Computed values

Within PBE+D3(BJ), cubic tin(IV) nitride (space group I4̄3d) (at p = 20 GPa) (remark: doubtful: it includes the strain energy of another functional's geometry) is found to have a H − H(P63/m) of -352.0 meV per atom.

L10 NiCo (at p = 15 GPa) was studied in SevenNet-0 (machine-learned potential), where its lowest optical phonon frequency at Γ (imaginary shown as negative) equals 223.2 1/cm.

A sheet of GeSb2Se4 (-1% uniaxial strain in its plane, at right angles to a shortest lattice vector) was studied in rev-vdW-DF2, where its strain energy per atom equals 0.543 meV per atom and its uniaxial stress (tension positive) equals -0.871 N/m.

Within optB88-vdW, scheelite strontium tungstate (space group I4₁/a) (+2.4% axial strain in the [001] direction) is found to have a hole effective mass (harmonic mean over directions) of 2.440 m_e.